Computed values

formula & symmetry & theory & result \\
\hline
Cs1 Ga1 P1 Pr1 S2 & C2/m & r²SCAN+rVV10 & volumetric mass density 4.08 g cm⁻³ \\
Os1 S2 Si2 & P2$_1$/c & r²SCAN & volumetric mass density 6.40 g cm⁻³; energy above the convex hull of competing phases 282 meV/atom; energy of cohesion 5.00 eV per atom \\